We ran r2SCAN on Ba2Pt6GaAs (R-3m) and found that its Ba 5p electron count per atom (filled states) is 6.0, its barium 5p band centre (filled states only, Fermi level at zero) is -13.48 eV, its Pt 5d electron count per atom (filled states) is 9.1, its platinum 5d band centre (filled states only, Fermi level at zero) is -3.00 eV, its Ga 4s electron count per atom (filled states) is 1.2 and its gallium 4s band centre (filled states only, Fermi level at zero) is -7.48 eV.
We ran r2SCAN on ordered SrGa0.75Al0.25 (Pmm2, #25) and found that its CIE 1976 lightness is 72, its CIELAB a* is -2, its b* is 2 and its chroma C* is 3.